CoLa4Sb2 (Cmmm, no. 65) by DFT (PBEsol) => volume 28.3 Å³ per atom
TiHf2Si2 (P4/mbm, no. 127) by HISS => volume 17.0 Å³ per atom
BiAsSe2Te (C2/m, no. 12) by rev-vdW-DF2 => volume 27.5 Å³ per atom
Pb2U (Cmmm, no. 65) by DFT (PBEsol) => volume 26.3 Å³ per atom